Simulation summary

bismuth sulphide (P-1), neutral S vacancy (6-fold site), 30 atoms per supercell | DD-RSH-CAM | calculated largest Eg near the Fermi energy 0.225 eV | calculated electronic gap between occupied and empty levels 0.225 eV; vs measured: undoped Bi2S3 (Pnma): band gap 1.3 eV (298 K)